Compound & Space group & System & Functional & Remark & Result \\
\hline
tetragonal silicon disulfide (SiS$_2$) & P4$_2$/nmc, tetragonal & - & rSCAN & - & hole effective mass (harmonic mean over directions) 0.975 m_e \\
orthorhombic ordered Hf$_{0.25}$Ti$_{0.75}$O$_2$ & Immm, orthorhombic & - & GFN1-xTB (tight binding) & - & theoretical largest energy gap near the Fermi level 1.486 eV; theoretical electronic gap between occupied and empty levels 1.486 eV \\
iridium monosilicide (IrSi) & - & (100)-oriented film, about 8 Å thick & optB86b-vdW & - & workfunction 5.17 eV \\
Pb$_3$S$_2$Se$_2$Sn & - & freestanding sheet & HSE06 & doubtful & electron affinity 2.61 eV \\